Simulation summary

r2SCAN predicts that 6H-Ta2Ba4O9 [#176] (-2.4% [1-100] uniaxial strain) has a lowest optical phonon at the zone centre (negative if imaginary) of 36.97 cm⁻¹, a mean electronic relative permittivity of 3.640 and a long-wavelength refractive index (mean over directions) of 1.908. PET-OMAD-S (machine-learned potential) gives Cu2Pt3 [#166] a lowest optical phonon at the zone centre (negative if imaginary) of 40.14 cm⁻¹. EAM (force field) gives Mo3Ta4 [#139] a lowest optical phonon at the zone centre (negative if imaginary) of 67.98 cm⁻¹. PET-OMat-S (machine-learned potential) gives Co2Pd2Si [Cmmm] a lowest optical phonon at the zone centre (negative if imaginary) of 107.3 cm⁻¹. PET-OMat-S (machine-learned potential) gives Al4CuPt3 [#47] a lowest optical phonon at the zone centre (negative if imaginary) of 25.00 cm⁻¹. r2SCAN gives Co2Cr [#62] a lowest optical phonon at the zone centre (negative if imaginary) of 155.5 cm⁻¹. PBEsol gives Pd5TaSi [#123] a lowest optical phonon at the zone centre (negative if imaginary) of 106.7 cm⁻¹. PBEsol predicts that AlZnCo2Ru2Ti2 [#115] has a lowest optical phonon at the zone centre (negative if imaginary) of 125.2 cm⁻¹. PBEsol predicts that CuCoWNb [#25] has a lowest optical phonon at the zone centre (negative if imaginary) of 46.54 cm⁻¹. PBEsol predicts that Hf4MnPd3 [P4/mmm] has a lowest optical phonon at the zone centre (negative if imaginary) of 43.08 cm⁻¹. PBEsol gives Na5AuAs2 [R-3m] a lowest optical phonon at the zone centre (negative if imaginary) of 50.17 cm⁻¹. PET-OMat-S (machine-learned potential) gives Pd12Cr [#204] (remark: not the ground state) a lowest optical phonon at the zone centre (negative if imaginary) of 79.77 cm⁻¹.